First-principles data

Formula	Case	Functional	Remark	d(O–Si) [angstrom]	Bond length between surface O and adsorbate Sb [angstrom]
α-cristobalite SiO2(101) with 4.9 single silanols per nm²	surface O atom (bonded to Si, and to Sb of the adsorbate; 0.3 Å below the adsorbate-free surface's top heavy atom) beside the adsorbed product of the step O-Sb(NMe2)2* + H → O-Sb(NMe2)* + HNMe2 (earlier: Sb(NMe2)3 binds at O-H and loses NMe2 as HNMe2), coverage 0.61 per nm²	r²SCAN+rVV10	the product may have lower forms	1.61	2.01